DFT results

With DFT-PBEsol, we obtain for monoclinic CO5Sc5(100) (space group C2/m) (9.4 Å film) a surface energy σ of 2.49 J m-2.
Calculations on P_Se (site 5 of 6) in monoclinic ordered Cd0.5Zn0.5Se0.75Te0.25 (space group Pm) (1 in 12) with DFT-PBEsol (remark: doubtful: the moment doesn't fit the electron count, so bands are partly filled on this k-mesh) yield a total spin moment ms of the cell of 0.549 Bohr magnetons and a highest spin magnetic moment among all atomic sites of 0.128 Bohr magnetons.
Calculations on rhombohedral Ag7Ba3In2 (space group R-3m) with DFT-r2SCAN yield a bulk modulus B of 39 GPa.
With DFT-PBEsol, we obtain for orthorhombic Mo5NbW6(001) (space group Immm) (20.1 Å film) (remark: doubtful) a density of states N(E) averaged over approximately EF ± 0.2 eV of 0.607 states/eV per atom.
Calculations on orthorhombic Ag2S2SnTe(100) (space group Cmc21) (18.4 Å film) with r2SCAN+rVV10+SOC (remark: doubtful: it includes the strain energy of another functional's geometry) yield a surface energy σ of 0.31 J m-2.
With DFT-r2SCAN, we obtain for a substitutional vanadium impurity at the Ti site in tetragonal IrSrTi (space group P4/nmm) (1 in 8) an a-axis lattice constant of 4.298 Å, a c of 8.223 Å, an average nearest-neighbor distance at the 4-coordinate dopant site of 2.455 Å and a per-atom volume change ΔV/V0 of -1.684 %.
Calculations on trigonal In2MgRh3 (space group P-3m1) with HSE03 yield a calculated bandgap energy of 0.00 eV.
Calculations on tetragonal Al3Ni2Ta(110) (space group P4/mmm) (8.1 Å film) with HISS+SOC yield a vacuum work function of 4.68 eV.